First-principles data

- Ba2SrGa3 (P-1): HSE06 (remark: doubtful: it includes the strain energy of another functional's geometry) energy relative to the composition-weighted average of BaGa and SrGa in their R-3m forms 0.183 meV per atom